Simulation summary

ordered Sc0.4In0.2Al0.4N [C2/m] was studied in PET-OMAD-S (machine-learned potential), where its bulk modulus equals 204 GPa.